Calculated properties

| crystal | case | theory | remark | result |
|---|---|---|---|---|
| bare Ru(0001) | Cl atom (bonded to 3 Ru of the surface) of the adsorbed product of the step MoO2Cl2 → MoO2Cl* + Cl*, coverage 0.99 per nm² | PBEsol ΔSCF on r2SCAN+rVV10 geometries | its lab check passed, but had no case like this; the product may have lower forms | Cl 2p3/2 core-level binding energy relative to EF (calibrated against one experimental peak) 198.92 eV |
| bare alpha-Al₂O₃ (0001) | Cl atom (bonded to Ta; Cl-Ta 2.36 Å) of intact adsorbed TaCl5, areal coverage of 0.73 per square nanometer | HSE06 ΔSCF on r2SCAN+rVV10 geometries | its lab check passed, but had no case like this | EB(Cl 2p3/2) (adsorbate-free surface E_vac = 0, calibrated to one experimental line) 203.44 eV |
| adsorbate-free Mo (110) facet | Cl atom (in Cl3W; bonded to W, and to 3 Mo of the surface) of the adsorbed product of the step WCl4* → WCl3* + Cl* (earlier: WCl5 dissociates at its bond to Cl), areal coverage of 0.89 per square nanometer | PBEsol ΔSCF on r2SCAN+rVV10 geometries | its lab check passed, but had no case like this; the product may have lower forms | Cl 2p3/2 core-level binding energy relative to EF (calibrated against one experimental peak) 199.77 eV |
| amorphous HfO2 with 6.7 OH per nm² | Cl atom (bonded to Hf of the surface) of reacted Si(nPr)Cl3 (split into C3H7Cl2Si (on O) and Cl (on Hf)), coverage 0.84 per nm² | PBEsol ΔSCF on r2SCAN+rVV10 geometries | its lab check passed, but had no case like this; one small patch, and a learned potential made the glass; other products may be lower | EB(Cl 2p3/2) (adsorbate-free surface E_vac = 0, calibrated to one experimental line) 202.80 eV |